| compound | symmetry | case | functional | remark | result |
|---|---|---|---|---|---|
| ZnCuHfMg | #216 | (110) surface plane, 4.5 Å slab | PBEsol | - | surface formation energy 1.4 J/m² |
| ScYB4 | #191 | V_Y^{0} center, 24-site supercell, all Δμ = 0 relative to the elemental phases | PBEsol | - | E_form 4.4 eV |
| strontium nitride fluoride | #227 | (001) surface plane, 13.2 Å slab | r²SCAN | - | IP 2.5 eV |
| ZnLaSbS | #166 | P_Sb center, on 1 of 8 sublattice sites | PBEsol | - | ΔE_sub -0.1 eV |
| Au3Ir2Hf3 | #189 | V_Ir^{0} center, 24-site supercell, all Δμ = 0 relative to the elemental phases | HSE06 | doubtful: it includes the strain energy of another functional's geometry | E_form 2.3 eV |
| Sc4Ge2Sb | #122 | - | PBEsol | - | mean density of states in a window of roughly ±0.4 eV centred on EF 0.736 states/eV per atom |
| SrBa2TeO6 | #148 | Na_Ba center, on 1 of 8 sublattice sites | PBEsol | - | net spin magnetic moment per cell 0.991 μ_B; largest on-site spin moment 0.056 μ_B |
| La4Mg4N4SO3 | #8 | - | r²SCAN | - | mass per unit volume 4.683 g/cm3; average distance from each atom to its closest neighbor 2.136 Å; lattice parameter along the a axis 11.67 Å; b-axis lattice constant 7.674 Å; lattice constant c 8.279 Å; lattice angle β of the conventional cell 131.0 ° |
| InPd2Zr3 | #123 | - | MACE-MPA-0 (machine-learned potential) | - | bulk modulus 112 GPa |
| AuPdSrAs2 | #129 | (100) surface plane, 8.9 Å slab | PBEsol | - | surface formation energy 0.8 J/m² |
| Rh2CrTe4 | #12 | (110) surface plane, 11.3 Å slab | PBEsol+DMFT | - | largest long-lived d-shell local moment in the paramagnetic state 3.610 μ_B; max. d-shell μ_inst 3.815 μ_B |
| AlNiHf4 | #124 | (101) surface plane, 4.1 Å slab | r²SCAN | - | mean density of states in a window of roughly ±0.2 eV centred on EF 0.852 states/eV per atom |
| CoIr6Ru5 | #71 | (001) surface plane, 11.3 Å slab | r²SCAN | - | surface formation energy 3.3 J/m² |
| titanium disulfide | #141 | P_S center, on 1 of 32 sublattice sites | SevenNet-l3i5 (machine-learned potential) | - | ΔE_sub 1.8 eV |
| InAgY4 | #123 | - | MS-PBEl | - | mean density of states in a window of roughly ±0.4 eV centred on EF 1.184 states/eV per atom |
| NiIrCaP2 | #119 | (100) surface plane, 3.9 Å slab | HSE06 | - | vacuum work function 3.9 eV |